Hf$_2$ZrTiN$_2$ (Pm, #6) (1/1 superlattice) was studied in DFT (LDA) (remark: doubtful: it includes the strain energy of another functional's geometry), where its formation energy equals -1.43 eV/atom.
Within PET-OMat-S (machine-learned potential), V$_6$GaNi (P$\bar{4}$m2, #115) (2/2 superlattice) is found to have a formation energy of -0.17 eV/atom.
Pb$_4$Cd$_2$Se$_3$S$_3$ (Pmmm, #47) (1/1 superlattice) was studied in DFT-PBEsol, where its formation energy equals -0.51 eV/atom.
Hg$_4$SrAs$_2$ (R$\bar{3}$m, #166) was studied in hybrid DFT (HSE06) (remark: doubtful: it includes the strain energy of another functional's geometry), where its formation energy equals -0.19 eV/atom.